compound	space group	case	theory	calculated band gap E$_{g}$ [eV]	experimental value
Y2LuAlO6	R-3	-	r2SCAN0+SOC	7.0	-
InSbS$_{3}$	C2/m	(100) plane strained biaxially by -1%	DD-RSH-CAM	1.8	-
silicon dioxide	R32	-	HSE06	7.5	SiO2 (amorphous): band gap 8.8 eV (photoconductivity threshold taken as the gap)
LiZrRhPb	F-43m	-	PBEsol+DMFT	1.2	-
B$_{4}$NP$_{2}$As	Pm	-	HSE06	1.0	-
CaSr$_{3}$S$_{4}$	P4/mmm	-	GW (G0W0 from PBEsol)	3.9	-
3C-silicon carbide	-	ε$_{biax}$ = +1.5% in the (110) plane, all other strains zero	HSE06	2.1	unstrained SiC (β (cubic, diamond-type), F-43m): band gap 2.2 eV
ScNi$_{4}$Cd	F-43m	-	WC	0.0	-
Ga$_{3}$AlP$_{3}$As	Amm2	-	PBEsol	1.2	-
YSc$_{5}$WO$_{12}$	P1	(001) plane strained biaxially by -1%	r2SCAN+SOC	3.6	-
La$_{3}$Bi$_{6}$Sb$_{2}$As	C2/m	-	HISS	0.0	-
RbGeAs	P3m1	-	HSE06	0.5	-